First-principles data

Crystal  Space group  System  Functional  Remark  Result
Co  P6_3/mmc  decohesion at a (0001) layer of copper atoms substituting for cobalt, 4.78 Cu per nm² or 1 per 4 primitive cells of the plane, neutral cell, cut between atomic planes 1.98 Å apart, with Cu on the relaxed surface after cleaving  PBEsol  -  WF (of the face with Cu) 5.07 eV
ZnSe  -  Ni(Zn) defect, net spin 2 μB at charge 0 and 1 μB at charge -1  HSE06  such energies were too low in their lab check  photon energy of vertical emission on electron capture at charge 0, if radiative 0.41 eV; E_opt (vertical), electron photoionization to the conduction band from charge -1 0.82 eV; vertical emission energy for radiative capture of a hole by the defect in charge state -1 1.60 eV; vertical valence-band-to-defect transition energy, initial charge 0 2.01 eV
Cu2O  Pn-3m  Co(Cu) defect, with the pure elements as reservoirs  r2SCAN with HSE06 band edges  not checked against measurements  midgap formation energy 0.28 eV; equilibrium charge state for a mid-gap Fermi level 0.00 e
SiO2/Si(111) stack  -  Si atom (bonded to 3 Si at 2.36 to 2.37 Å; 0.0 Å from the defect's centre; 0.4 Å into the Si from the interface) at a Si dangling bond (backed by three Si, a centre of the Pb family) (charge -1; 0.4 Å into the Si from the interface) in a stack  r2SCAN ΔSCF on HSE06 geometries  atoms' shifts narrowly missed their lab check; one small model of the interface; the frozen core made Si's shifts 12% too large in test molecules  Si 2p core-level shift relative to the mean binding energy inside defect-free Si -1.44 eV
Si0.5Ge0.5(100)-(2×1), with one Cl on each dimer atom  -  reaction Cl* + AsH3 → AsH2* + HCl, 1.22 nm² cell, gas at 10 Pa  transition-state theory on optB88-vdW//r2SCAN+rVV10  r2SCAN+rVV10 missed its lab check on sticking probabilities; one random arrangement of the alloy  k_B T² d ln k/dT for the reaction from the adsorbed state at 250 °C 1.01 eV; log10 of the surface reaction rate constant relative to the adsorbed state, k in s⁻¹, T = 250 °C 1.1; log10 of the back-reaction rate constant in s⁻¹ at 250 °C 7.4; decadic logarithm of the reaction probability per incident molecule at 250 °C -11.8
gamma-TiAl  P4/mmm  r2SCAN structure  LAK  -  ⟨v_F⟩ 4.80 ×10⁵ m/s
amorphous In-Ga-Zn oxide (In:Ga:Zn = 2:1:1)  -  In atom (with a share of the trapped electrons; neighbours O at 2.17, 2.21, 2.25 and 2.26 Å; nearest metal Ga at 2.75 Å; 1.69 Å from the defect) at an O vacancy (charge 0; the missing O was bonded to 1 In, 1 Ga and 1 Zn; nearest metals Ga at 1.5 Å, In at 1.7 Å, Zn at 2.0 Å, Ga at 3.1 Å and Zn at 3.5 Å)  r²SCAN  not checked against measurements; a learned potential made the glass; with the core hole its sign may differ  initial-state In 1s core-level binding energy shift relative to the In average in the defect-free film 0.58 eV; defect-induced initial-state shift in the In 1s binding energy of the same atom 0.50 eV
H_i near the interfaces of the Hf0.5Zr0.5O2/SiO2/Si(001) stack  -  6.5 Å into the Si from interface 1, the upper (001) face of Si against SiO2, bonded to 2 Si at charge +1, bonded to 1 Si at charge -1  r²SCAN  one site in one model; shallow levels aren't counted; its depth differs with its charge  preferred charge state for a Fermi level at the Si valence-band edge 1 e; equilibrium charge state at E_F = E_C in Si -1 e
ReBr3 + Br⁻ channel of DEA to gaseous ReBr4  -  -  B2GP-PLYP-D3(BJ)//ωB97X-D3(BJ)  not checked against measurements  0 K thermochemical threshold energy -0.32 eV
HF2⁻-mediated Si–N bond breaking in the Si(NHSiH3)(NH2)2-NHSiH3 cluster model of silicon nitride in water  -  3 further explicit waters, etchant at 1 mol/L, associative path  PBE0-D3(BJ)/SMD//B3LYP-D4  this method missed its lab check  Gibbs free energy of the reactant complex relative to the separated reactants at 25 °C 16.6 kJ mol⁻¹; Gibbs energy of activation Δ‡G for TS1 measured from the isolated reactants (formation of the Si-F bond, 25 °C) 35.8 kJ mol⁻¹; free energy of intermediate 1 (adduct) at 25 °C with respect to the separated reactants -19.7 kJ mol⁻¹; Gibbs free energy of TS2 (2 H transfers) relative to the separated reactants at 25 °C 37.2 kJ mol⁻¹; Gibbs free energy change from the separated reactants to the second intermediate, an adduct, at 25 °C 36.6 kJ mol⁻¹; G_rel of the 3rd intermediate (adduct, T = 25 °C, zero at isolated reactants) 42.5 kJ mol⁻¹
hydroxylated α-Al2O3(0001) slab carrying 15.3 bridging OH groups per square nanometer of surface  -  O atom (in C8H8O2Ru; bonded to C; one of 2 alike) of the adsorbed product of the step Ru(chd)(CO)3 → Ru(chd)(CO)2* + CO (chd = 1,3-cyclohexadiene), coverage 0.73 per nm²  HSE06 ΔSCF on r2SCAN+rVV10 geometries  not checked against measurements; the product may have lower forms  core-level O 1s binding-energy shift (relative to O bonded to C in gaseous Ru(chd)(CO)3) -1.84 eV
SiC (polytype 3C, space group F-43m, dopant Ga, Si-site dopant occupancy 6.25%, concentration 3.0×10²¹ cm⁻³)  -  periodic array of neutral dopants, at the undoped r2SCAN lattice, no spin-orbit coupling  TASK on r2SCAN geometries  not checked against measurements  VBM position above E_F 0.217 eV; ε_c − ε_F 2.221 eV
C_i near the SiO2/4H-SiC interface, polar (0001) and (000-1) faces  -  6.8 Å into the 4H-SiC from interface 1, the Si face, (0001), of 4H-SiC against SiO2, bonded to 1 C + 2 Si at charge +2, bonded to 1 C + 3 Si at charge -2  r²SCAN  one site in one model; a lower state of another sort isn't counted; the same calculation in HSE06 missed its lab check  effective Hubbard correlation energy U of the defect at charge +1 0.67 eV
amorphous multicomponent oxide with In, Ga and Zn cations in a mole ratio of 5:1:3  -  In atom (bonded to 5 O; 2.82 Å from the defect) at interstitial H (charge -1; as a hydroxyl; nearest metals Zn at 2.6 Å, In at 2.8 Å, In at 2.9 Å, In at 3.1 Å and In at 3.1 Å)  r²SCAN  not checked against measurements; a learned potential made the glass; metals trap two of the electrons, and in HSE06 such forms are almost never as stable as charge +1; includes a lasting rearrangement of the glass; without the cell's charged background, about 0.2 eV higher per unit of positive charge; with the core hole its sign may differ  initial-state In 1s core-level binding energy shift relative to the In average in the defect-free film -0.01 eV; defect-induced initial-state shift in the In 1s binding energy of the same atom -0.22 eV
the gas-phase dissociative ionization e⁻ + NiFCl → NiF + Cl⁺ + 2 e⁻  -  -  CCSD(T)//ωB97X-D3(BJ)  not checked against measurements  0 K thermochemical threshold energy 17.10 eV
NH3 adsorption on fluorinated β-Ga2O3(010) (2.9 F_t and 8.7 F_br per nm²)  -  coverage 0.73 per nm², intact  r2SCAN+rVV10  not checked against measurements; the surface is metastable, as it has a lower form; a bond of the surface opens  adsorbate binding energy E_b (more negative = stronger binding) -2.20 eV